compound	symmetry	case	functional	result	experiment
Ge7Si3	R3m	-	PET-MAD-S 1.6 (machine-learned potential)	VRH shear modulus G 42.69 GPa; aggregate Young's modulus Y (VRH) 106.8 GPa	-
PbGe2Te2Se	P1	-	PET-OMat-S (machine-learned potential)	VRH shear modulus G 15.30 GPa; aggregate Young's modulus Y (VRH) 39.15 GPa; ν_VRH 0.280; polycrystalline longitudinal sound velocity 2.807 km s⁻¹; transverse elastic wave velocity in the polycrystal 1.553 km s⁻¹; Debye temperature (elastic) 165.8 K	-
BaPdCdGa2	P4/nmm	-	MACE-MPA-0 (machine-learned potential)	VRH shear modulus G 18.19 GPa; aggregate Young's modulus Y (VRH) 48.21 GPa; C11 76.61 GPa; C12 18.42 GPa; C13 40.05 GPa; C33 65.17 GPa	-
cubic ZrO2	Fm-3m	-	SevenNet-0 (machine-learned potential)	VRH shear modulus G 93.14 GPa; aggregate Young's modulus Y (VRH) 245.6 GPa; C11 445.3 GPa; C12 115.9 GPa; C44 62.36 GPa; ν_VRH 0.319	Young's modulus 200 GPa (cubic, ceramic, 293 K), C11 410 GPa (cubic, single crystal), C12 110 GPa (cubic, single crystal, Y2O3-stabilised, 4-20 wt% Y2O3), C44 60 GPa (cubic, single crystal), Poisson's ratio 0.31 (cubic, 298 K); ZrO2 (monoclinic, P21/c): shear modulus 97 GPa (polycrystal, extrapolated to zero porosity)
Ga3PAs2	I-4m2	-	r²SCAN+rVV10	VRH shear modulus G 50.52 GPa; aggregate Young's modulus Y (VRH) 124.9 GPa; C11 154.4 GPa; C12 29.12 GPa; C13 54.86 GPa	-
rock-salt zinc monosulfide	-	-	CHGNet 0.3.0 (machine-learned potential)	VRH shear modulus G 30.25 GPa; aggregate Young's modulus Y (VRH) 81.38 GPa; C11 156.5 GPa; C12 53.02 GPa; C44 20.79 GPa; ν_VRH 0.345	ZnS (phase not stated): Young's modulus 74 GPa (CVD), Poisson's ratio 0.29 (CVD); ZnS (β, F-43m): shear modulus 31.2 GPa
Hg4SSe2Te	P3m1	with the lattice vectors of Cd4SSe2Te	PET-MAD-S 1.6 (machine-learned potential)	VRH shear modulus G 12.25 GPa; aggregate Young's modulus Y (VRH) 34.05 GPa; C11 68.34 GPa; C12 45.33 GPa; C13 38.72 GPa; C33 81.79 GPa	-
YScN2	I41/amd	-	GGA-PBE	VRH shear modulus G 119.2 GPa; aggregate Young's modulus Y (VRH) 291.4 GPa; C11 334.8 GPa; C12 88.17 GPa; C13 93.71 GPa; C33 352.8 GPa	-
Bi5Sb3	R3m	-	PET-OMAD-S (machine-learned potential)	VRH shear modulus G 19.29 GPa; aggregate Young's modulus Y (VRH) 49.34 GPa; C11 72.89 GPa; C12 25.60 GPa; C13 25.76 GPa; C33 44.43 GPa	-
YInF6	P4/mmm	-	PET-MAD-S 1.6 (machine-learned potential)	VRH shear modulus G 32.49 GPa; aggregate Young's modulus Y (VRH) 86.65 GPa; ν_VRH 0.334	-
HgZnS2	Cm	-	SevenNet-l3i5 (machine-learned potential)	VRH shear modulus G 18.87 GPa; aggregate Young's modulus Y (VRH) 50.93 GPa; ν_VRH 0.349; polycrystalline longitudinal sound velocity 3.737 km s⁻¹; transverse elastic wave velocity in the polycrystal 1.798 km s⁻¹; Debye temperature (elastic) 210.2 K	-
Ti4PtZn	C2/m	-	SevenNet-0 (machine-learned potential)	VRH shear modulus G 20.18 GPa; aggregate Young's modulus Y (VRH) 57.63 GPa	-
cubic cadmium(II) telluride	-	-	CHGNet 0.3.0 (machine-learned potential)	VRH shear modulus G 2.57 GPa; aggregate Young's modulus Y (VRH) 7.48 GPa; ν_VRH 0.455; polycrystalline longitudinal sound velocity 2.379 km s⁻¹; transverse elastic wave velocity in the polycrystal 0.686 km s⁻¹; Debye temperature (elastic) 70.22 K	shear modulus 14.2 GPa, Young's modulus 36.52 GPa (cubic), Poisson's ratio 0.41 (zincblende), longitudinal speed of sound 3.08 km/s, transverse speed of sound 1.7 km/s (zincblende, 300 K), Debye temperature 160 K (calorimetric, limit T to 0 K)
Sc3In2N5	R-3m	-	GGA-PBE	VRH shear modulus G 108.5 GPa; aggregate Young's modulus Y (VRH) 271.8 GPa; C11 367.1 GPa; C12 103.8 GPa; C13 88.64 GPa	-
NaCl-type caesium fluoride	-	-	PET-OMat-S+D3(BJ) (machine-learned potential)	VRH shear modulus G 10.63 GPa; aggregate Young's modulus Y (VRH) 27.68 GPa; C11 46.15 GPa; C12 11.98 GPa; C44 7.66 GPa; ν_VRH 0.303	shear modulus 9.61 GPa (NaCl structure, polycrystal, 298 K, Voigt-Reuss-Hill average of single-crystal constants, from single-crystal elastic constants), Young's modulus 25.41 GPa (NaCl structure, polycrystal, 298 K, Voigt-Reuss-Hill average of single-crystal constants, from single-crystal elastic constants), C11 44.06 GPa (NaCl structure), C12 13.8 GPa (NaCl structure, single crystal, 298 K, adiabatic, ultrasonic), C44 7.03 GPa (NaCl structure, single crystal, 298 K, adiabatic, ultrasonic), Poisson's ratio 0.323 (NaCl structure, polycrystal, 298 K, Voigt-Reuss-Hill average of single-crystal constants, from single-crystal elastic constants)
ZnTeO4	F-43m	-	GGA-PBEsol	VRH shear modulus G 7.14 GPa; aggregate Young's modulus Y (VRH) 20.66 GPa; C11 68.70 GPa; C12 62.02 GPa; C44 11.80 GPa; ν_VRH 0.446	-
RhNiAl2	P4/mmm	-	PET-OMat-S (machine-learned potential)	VRH shear modulus G 73.53 GPa; aggregate Young's modulus Y (VRH) 193.1 GPa; C11 240.2 GPa; C12 125.3 GPa; C13 152.9 GPa; C33 208.6 GPa	-
zinc-blende SiGe	-	-	SevenNet-l3i5 (machine-learned potential)	VRH shear modulus G 39.86 GPa; aggregate Young's modulus Y (VRH) 102.4 GPa; C11 122.7 GPa; C12 57.28 GPa; C44 45.48 GPa; ν_VRH 0.284	-
FeSi2	Fm-3m	-	PET-OMat-S (machine-learned potential)	VRH shear modulus G 49.26 GPa; aggregate Young's modulus Y (VRH) 130.4 GPa; structural energy difference relative to the P4/mmm form 131.2 meV/atom; ν_VRH 0.324; polycrystalline longitudinal sound velocity 6.329 km s⁻¹; transverse elastic wave velocity in the polycrystal 3.230 km s⁻¹	FeSi2 (Cmce): Young's modulus 205 GPa
B2NP	P-6m2	-	DFT-LDA	VRH shear modulus G 49.99 GPa; aggregate Young's modulus Y (VRH) 127.6 GPa; C11 479.9 GPa; C12 223.2 GPa; C13 1.23 GPa; C33 32.06 GPa	-
Sn6SSe3Te2	Cm	on the lattice of Ge6SSe3Te2	GGA-PBEsol	VRH shear modulus G 31.13 GPa; aggregate Young's modulus Y (VRH) 84.70 GPa; ν_VRH 0.360; polycrystalline longitudinal sound velocity 4.379 km s⁻¹; transverse elastic wave velocity in the polycrystal 2.046 km s⁻¹; Debye temperature (elastic) 241.1 K	-
Mo2Se3Te	P-3m1	-	SevenNet-0+D3(BJ) (machine-learned potential)	VRH shear modulus G 18.42 GPa; aggregate Young's modulus Y (VRH) 50.08 GPa; ω_max(Γ) of the simulation cell 344.4 cm⁻¹; energy measured from that of the P3m1 ordering with an unlike-pair fraction of 6% -0.563 meV/atom; ν_VRH 0.359	-
CGeSi14	P-42m	-	MACE-MPA-0 (machine-learned potential)	VRH shear modulus G 43.22 GPa; aggregate Young's modulus Y (VRH) 108.8 GPa; C11 110.2 GPa; C12 57.11 GPa; C13 57.49 GPa; C33 111.5 GPa	-
La2YScO6	Amm2	-	MACE-MPA-0 (machine-learned potential)	VRH shear modulus G 49.13 GPa; aggregate Young's modulus Y (VRH) 130.2 GPa	-
HfZrSi2O8	I-4m2	-	GGA-PBE	VRH shear modulus G 100.3 GPa; aggregate Young's modulus Y (VRH) 259.3 GPa; C11 383.0 GPa; C12 59.52 GPa; C13 142.9 GPa	-
YScGaN3	P3m1	-	SevenNet-l3i5 (machine-learned potential)	VRH shear modulus G 74.59 GPa; aggregate Young's modulus Y (VRH) 197.5 GPa; C11 305.5 GPa; C12 145.4 GPa; C13 108.9 GPa; C33 342.1 GPa	-
Janus SnSSe	P3m1	-	PBE+D3(BJ)	VRH shear modulus G 21.27 GPa; aggregate Young's modulus Y (VRH) 53.12 GPa; C11 113.2 GPa; C12 30.82 GPa; C13 15.54 GPa	-
TiCoCl6	R3	-	rVV10	VRH shear modulus G 11.18 GPa; aggregate Young's modulus Y (VRH) 28.39 GPa; C11 48.79 GPa; C12 16.99 GPa; C13 7.15 GPa; C33 31.99 GPa	-
Hf2CN	P4/mmm	-	SevenNet-0 (machine-learned potential)	VRH shear modulus G 129.8 GPa; aggregate Young's modulus Y (VRH) 333.0 GPa; C11 413.4 GPa; C12 207.5 GPa; C13 137.6 GPa; C33 510.2 GPa	-
SbVC2	P63mc	-	PET-MAD-S 1.6 (machine-learned potential)	VRH shear modulus G 57.09 GPa; aggregate Young's modulus Y (VRH) 152.2 GPa; C11 254.4 GPa; C12 105.1 GPa; C13 99.07 GPa; C33 252.1 GPa	-
ZnO	F-43m	-	GGA-PBEsol	VRH shear modulus G 38.79 GPa; aggregate Young's modulus Y (VRH) 107.0 GPa; C11 171.9 GPa; C12 134.4 GPa; C44 62.79 GPa	ZnO (P63mc): shear modulus 47 GPa, Young's modulus 123.6 GPa (single crystal, 298 K)
alpha-caesium tin bromide	-	-	GGA-PBEsol	VRH shear modulus G 9.41 GPa; aggregate Young's modulus Y (VRH) 24.79 GPa; C11 53.16 GPa; C12 7.39 GPa; C44 4.67 GPa	-